First-principles data

According to DFT-r2SCAN, S substituting for F in InH2F (space group P4/mmm) (1 in 8) has a unit-cell edge length a of 3.745 Å, a lattice parameter c of 4.260 Å, an average nearest-neighbor distance at the 2-coordinate dopant site of 2.427 Å and a relative variation of the volume per atom of -1.060 %. At the DFT-PBE level, bcc cobalt shows a unit-cell edge length a of 2.806 Å, a density ρ of 8.858 g/cm3, a mean distance to the closest neighbouring atom of 2.430 Å and an average distance between Co and its 8 nearest neighbours of 2.430 Å. In the lab, it shows a = 2.82 Å (bcc). In the lab, Co (hexagonal, P63/mmc) shows a density of 8.9 g/cm³ (298 K). At the DFT-PBEsol level, CoZnAsBr (space group #160) shows a unit-cell edge length a of 3.499 Å, a lattice parameter c of 22.10 Å, a density ρ of 5.937 g/cm3, a mean distance to the closest neighbouring atom of 2.313 Å and a shortest interatomic distance of 2.244 Å. According to DFT-PBE, Pt$_{3}$PdSi$_{2}$ (space group #21) has a unit-cell edge length a of 5.619 Å, a b of 6.002 Å and a lattice parameter c of 5.609 Å. According to DFT-PBE, K$_{2}$ClBr (space group #166) has a unit-cell edge length a of 4.606 Å, a lattice parameter c of 22.62 Å, a density ρ of 2.320 g/cm3, a mean distance to the closest neighbouring atom of 3.235 Å and a shortest interatomic distance of 3.209 Å. At the DFT-PBEsol level, TiTaO$_{4}$ (space group #65) shows a unit-cell edge length a of 6.619 Å, a b of 6.748 Å and a lattice parameter c of 2.984 Å. According to DFT-PBE, HfSnGe$_{2}$O$_{8}$ (space group #21) has a unit-cell edge length a of 5.499 Å, a b of 10.01 Å and a lattice parameter c of 5.500 Å. According to DFT-PBEsol, Ta incorporated on the Ti sublattice ($\mathrm{Ta_{Ti}}$) (site 1 of 2) in Ti$_{4}$Si$_{3}$Ge (space group #10) (12.5% Ta doping) has a unit-cell edge length a of 4.331 Å, a b of 3.594 Å, a lattice parameter c of 7.549 Å, an average nearest-neighbor distance at the 12-coordinate dopant site of 2.791 Å and a relative variation of the volume per atom of 0.775 %. At the DFT-PBEsol level, LiCuS (space group #131) shows a unit-cell edge length a of 3.940 Å, a lattice parameter c of 5.373 Å, a density ρ of 4.083 g/cm3, a mean distance to the closest neighbouring atom of 2.384 Å and an average distance between Cu and its 10 nearest neighbours of 2.605 Å. At the DFT-PBEsol level, a film with its surfaces parallel to the (001) planes of Nb$_{3}$Au$_{2}$ (thickness ≈ 8 Å) shows a unit-cell edge length a of 3.371 Å, a mean distance to the closest neighbouring atom of 2.817 Å and a geometric thickness (center to center of the outermost atoms) of 6.019 Å. At the DFT-PBE level, TiMoCS (space group #187) shows a unit-cell edge length a of 3.213 Å, a lattice parameter c of 11.36 Å, a density ρ of 6.144 g/cm3, a mean distance to the closest neighbouring atom of 2.246 Å and a shortest interatomic distance of 2.136 Å. At the rev-vdW-DF2 level, vanadium incorporated on the Pt sublattice in 1T-platinum diselenide (space group #164) (1-in-9 doping, with +1.5% equibiaxial strain parallel to (0001)) shows a unit-cell edge length a of 3.830 Å, a lattice parameter c of 4.959 Å, an average nearest-neighbor distance at the 6-coordinate dopant site of 2.537 Å and a relative variation of the volume per atom of 1.292 %. At the DFT-r2SCAN level, B incorporated on the C sublattice ($\mathrm{B_{C}}$) (next to 3 Nb and 3 Ta) in HfTa$_{2}$Nb$_{2}$C$_{5}$ (space group #8) (1 out of 15) shows a unit-cell edge length a of 5.527 Å, a b of 3.191 Å, a lattice parameter c of 13.14 Å, an average nearest-neighbor distance at the 6-coordinate dopant site of 2.268 Å and a relative variation of the volume per atom of 0.542 %. According to DFT-PBE, B$_{2}$AsBi (space group #115) has a unit-cell edge length a of 3.632 Å, a lattice parameter c of 5.202 Å, a density ρ of 7.393 g/cm3, a mean distance to the closest neighbouring atom of 2.192 Å and an average distance between Bi and its 4 nearest neighbours of 2.329 Å. At the DFT-PBEsol level, N substituting for O (site 2 of 3) in Zr3GeO8 (space group Cmmm) (1 in 16) shows a unit-cell edge length a of 6.704 Å, a b of 6.772 Å, a lattice parameter c of 6.340 Å, an average nearest-neighbor distance at the 3-coordinate dopant site of 2.109 Å and a relative variation of the volume per atom of 0.966 %. At the DFT-PBE level, P incorporated on the Si sublattice ($\mathrm{P_{Si}}$) (site 7 of 7) in GeSi$_{7}$C$_{8}$ (space group #156) (4.76% P doping) shows a unit-cell edge length a of 3.118 Å, a lattice parameter c of 20.38 Å, an average nearest-neighbor distance at the 4-coordinate dopant site of 1.840 Å and a relative variation of the volume per atom of -0.367 %. At the DFT-PBEsol level, Al substituting for Zn in Mg3ZnO4 (space group Pmm2) (under +0.75% of biaxial strain in the (010) plane ({0001} on the underlying hexagonal axes), 1 in 4) shows a unit-cell edge length a of 3.518 Å, a b of 4.209 Å, a lattice parameter c of 6.070 Å, an average nearest-neighbor distance at the 5-coordinate dopant site of 1.892 Å and a relative variation of the volume per atom of 0.026 %. At the DFT-PBE level, S incorporated on the As sublattice ($\mathrm{S_{As}}$) in InGa$_{2}$P$_{2}$As (space group #119) (1 out of 5) shows a unit-cell edge length a of 4.052 Å, a lattice parameter c of 17.34 Å, an average nearest-neighbor distance at the 4-coordinate dopant site of 2.506 Å and a relative variation of the volume per atom of 0.484 %. According to DFT-PBEsol, Pb incorporated on the In sublattice ($\mathrm{Pb_{In}}$) in indium antimonide (space group #119) (25% Pb-doped, under +1.5% (001) epitaxial strain) has a unit-cell edge length a of 4.662 Å, an average nearest-neighbor distance at the 4-coordinate dopant site of 2.975 Å and a relative variation of the volume per atom of 3.689 %. At the PBE+D3(BJ) level, substitutional iron on the molybdenum site (FeMo) (site 2 of 2) in Mo2ReS8W (space group Pmm2) (1 in every 4 substituted) shows a unit-cell edge length a of 3.153 Å, a b of 11.91 Å, a lattice parameter c of 5.444 Å, an average nearest-neighbor distance at the 6-coordinate dopant site of 2.339 Å and a relative variation of the volume per atom of -1.024 %. At the DFT-r2SCAN level, Bi substituting for Te (next to 2 Mo and 1 Re) in MoReS2Te2 (space group Imm2) (25% Bi) shows a unit-cell edge length a of 7.017 Å, a b of 7.491 Å, a lattice parameter c of 10.34 Å, an average nearest-neighbor distance at the 3-coordinate dopant site of 2.983 Å and a relative variation of the volume per atom of 1.862 %. According to DFT-PBEsol, Te incorporated on the Sb sublattice ($\mathrm{Te_{Sb}}$) in Ga$_{2}$Al$_{2}$As$_{3}$Sb (space group #25) (1 out of 4) has a unit-cell edge length a of 4.133 Å, a b of 8.159 Å, a lattice parameter c of 5.803 Å, an average nearest-neighbor distance at the 4-coordinate dopant site of 2.710 Å and a relative variation of the volume per atom of 0.839 %. According to DFT-r2SCAN, As incorporated on the Sb sublattice ($\mathrm{As_{Sb}}$) in ZrTiAl$_{2}$Sb$_{2}$ (space group #22) (12.5% As doping) has a unit-cell edge length a of 5.394 Å, a b of 9.195 Å, a lattice parameter c of 9.398 Å, an average nearest-neighbor distance at the 14-coordinate dopant site of 3.118 Å and a relative variation of the volume per atom of -1.744 %. At the DFT (LDA) level, Ge incorporated on the Ga sublattice ($\mathrm{Ge_{Ga}}$) in YGaAlN$_{3}$ (space group #8) (1 out of 6) shows a unit-cell edge length a of 5.741 Å, a b of 10.17 Å, a lattice parameter c of 5.098 Å, an average nearest-neighbor distance at the 4-coordinate dopant site of 1.858 Å and a relative variation of the volume per atom of -0.376 %. According to DFT-r2SCAN, YTh$_{3}$P$_{7}$Cl (space group #8) (two solute atoms far from each other) has a unit-cell edge length a of 14.54 Å, a b of 7.909 Å, a lattice parameter c of 11.72 Å and a shortest Cl–Cl distance of 5.281 Å. According to DFT-PBEsol, In incorporated on the Mg sublattice ($\mathrm{In_{Mg}}$) (site 1 of 2) in Mg$_{2}$SnGeO$_{6}$ (space group #146) (1 out of 8) has a unit-cell edge length a of 5.187 Å, a lattice parameter c of 13.78 Å, an average nearest-neighbor distance at the 6-coordinate dopant site of 2.166 Å and a relative variation of the volume per atom of 3.194 %. According to PBE+D3(BJ), Br incorporated on the Se sublattice ($\mathrm{Br_{Se}}$) in TiSnS$_{3}$Se (space group #156) (1 out of 4) has a unit-cell edge length a of 3.564 Å, a lattice parameter c of 11.73 Å, an average nearest-neighbor distance at the 3-coordinate dopant site of 2.685 Å and a relative variation of the volume per atom of 0.678 %. According to DFT-PBE, NiZnSn$_{2}$ (space group #164) has a unit-cell edge length a of 4.241 Å, a lattice parameter c of 5.073 Å, a density ρ of 7.597 g/cm3, a mean distance to the closest neighbouring atom of 2.600 Å and a shortest interatomic distance of 2.536 Å. According to r2SCAN+D3(BJ), MoW$_{3}$Te$_{8}$ (space group #6) has a unit-cell edge length a of 6.286 Å, a b of 3.505 Å, a lattice parameter c of 14.16 Å and a lattice parameter β (conventional cell) of 90.02 deg. According to PBE+D3(BJ), Na incorporated on the Mg sublattice ($\mathrm{Na_{Mg}}$) (next to 6 Br) in Mg$_{2}$Br$_{3}$I (space group #156) (1 out of 8) has a unit-cell edge length a of 3.905 Å, a lattice parameter c of 12.75 Å, an average nearest-neighbor distance at the 6-coordinate dopant site of 2.838 Å and a relative variation of the volume per atom of -0.381 %. According to DFT-PBE, Al incorporated on the Si sublattice ($\mathrm{Al_{Si}}$) (next to 4 Ni) in CoNiSi$_{4}$ (space group #166) (4.17% Al doping) has a unit-cell edge length a of 3.806 Å, a lattice parameter c of 37.51 Å, an average nearest-neighbor distance at the 4-coordinate dopant site of 2.388 Å and a relative variation of the volume per atom of 0.466 %. According to DFT-r2SCAN, Ba incorporated on the K sublattice ($\mathrm{Ba_{K}}$) in rocksalt potassium chloride (space group #225) (1 out of 16) has a unit-cell edge length a of 6.364 Å, an average nearest-neighbor distance at the 6-coordinate dopant site of 3.095 Å and a relative variation of the volume per atom of 3.587 %.